Calculated properties

formula	system	functional	remark	result
monoclinic (P21/c) HfO2 with Gd on 12.5% of the cation sites and compensating vacancies on 3.12% of the O sites	clamped to the polar phase's (001) plane at +2% biaxial strain, in its own lowest orientation, one quasi-random Hf28Gd4O62 cell	r²SCAN+rVV10	not checked against measurements	average clamped static dielectric constant 17.4; static permittivity normal to the film at fixed strain, with its long axis in the film's plane and its twofold axis in the film's plane 19.4; direction-averaged optical permittivity 4.47; lowest principal low-frequency permittivity at constant strain, electronic plus ionic 15.2; intermediate principal value of the clamped static dielectric tensor 17.6; greatest principal value of the static relative permittivity tensor at zero strain change 19.4
monoclinic (P21/c) ZrO2 with Sr on 3.12% of the cation sites and compensating vacancies on 1.56% of the O sites	clamped to the polar phase's (001) plane at 0% biaxial strain, in its own lowest orientation, one quasi-random Zr31SrO63 cell	r²SCAN+rVV10	not checked against measurements	average clamped static dielectric constant 19.9; ε⊥ at constant strain (long axis ∥ film normal, twofold axis in the film plane) 16.7; direction-averaged optical permittivity 4.85; lowest principal low-frequency permittivity at constant strain, electronic plus ionic 16.4; intermediate principal value of the clamped static dielectric tensor 21.3; greatest principal value of the static relative permittivity tensor at zero strain change 21.9